1. Ti3Nb3Pb2 intermetallic (R32, No. 155): DFT-r2SCAN density of states within about 0.2 eV of the Fermi energy 1.174 states/eV per atom, spin polarisation near the Fermi level 7.47 %, highest spin moment of any atom 0.451 μ_B